Calculated properties

Q: What does DFT (r2SCAN) give for interfacial Co at coincident Mo(110)/Ti(0001) (substituting on the most compressed Mo site, one solute atom per 1.05 nm², matched at 15:14 surface cells, rotated by 0.4°, Ti strained by 1.4% and -0.6%) (remark: not checked against measurements; an idealized interface, with no sites tried inside the Ti; the partner has distorted)?
A: The solute binding energy relative to a substitutional site in bulk Mo, negative if bound is 0.11 eV.